Calculated properties

At the r²SCAN+D3(BJ) level, tetragonal Sr2SeS (P4/mmm) shows an energy of mixing from SrS and SrSe in the Fm-3m structure of 14.10 meV/atom.